Simulation summary

1. O-deficient site (V_O) with added F close to the a-Al$_2$O$_3$/a-InGaZnO$_4$ interface, at a depth of 6.6 Å in amorphous InGaZnO$_4$ from interface 2: hybrid DFT (HSE06) (remark: one site in one model; a lower structure may be missing; not checked against measurements) binding energy (positive if bound) relative to interstitial F 6.3 Å into the amorphous InGaZnO4 (Fermi level at the VBM of amorphous InGaZnO4) -1.30 eV, binding energy (positive if bound) relative to interstitial F 6.3 Å into the amorphous InGaZnO4 (Fermi level at mid-gap of amorphous InGaZnO4) 1.33 eV